## Pd2Al (P63/mmc), on the lattice of Pd2Pb
HSE06 results
calculated VBM–CBM gap: 0.00 eV